Calculated properties

r²SCAN + spin-orbit coupling run on Ba3WN4 (Pnma, #62) finished: r2SCAN Eg w/ SOC = 2.47 eV
r²SCAN + spin-orbit coupling run on BaMo2O5(SeO3)2 (Cmc2_1, #36) finished: r2SCAN Eg w/ SOC = 2.80 eV
r²SCAN + spin-orbit coupling run on YInTeSe (R3m, #160) finished: r2SCAN Eg w/ SOC = 0.55 eV
r²SCAN + spin-orbit coupling run on Ba6Te3SeS2 (C2/m) finished: r2SCAN Eg w/ SOC = 1.73 eV
r²SCAN + spin-orbit coupling run on ordered Cs0.4K0.6H (C2/m, #12) finished: r2SCAN Eg w/ SOC = 3.31 eV
r²SCAN + spin-orbit coupling run on FeBe4Si (F-43m, #216) finished: r2SCAN Eg w/ SOC = 0.85 eV
r²SCAN + spin-orbit coupling run on YNpO4(OH)2 (P-1) finished: r2SCAN Eg w/ SOC = 1.21 eV
r²SCAN + spin-orbit coupling run on LaBi2O4Br (P4/mmm) finished: r2SCAN Eg w/ SOC = 1.40 eV
r²SCAN + spin-orbit coupling run on ZnTiNb2O8 (P2, #3) finished: r2SCAN Eg w/ SOC = 2.96 eV
r²SCAN + spin-orbit coupling run on vaterite CaCO3 (C2/c, #15) finished: r2SCAN Eg w/ SOC = 5.79 eV
r²SCAN + spin-orbit coupling run on SrIn2SnBr6 (R3, #146) finished: r2SCAN Eg w/ SOC = 2.82 eV
r²SCAN + spin-orbit coupling run on ordered Ba0.75Sr0.25F2 (I4/mmm, #139) finished: r2SCAN Eg w/ SOC = 7.28 eV